Computed values

[DFT (r2SCAN)] K2Y4Cu4Se9 (C2/m, No. 12), neutral Se vacancy (site 2 of 5), 38-atom supercell (remark: doubtful: the result may have an error that comes from the set-up or the analysis): mean outward shift of the defect site's first shell of neighbours = -0.837 Å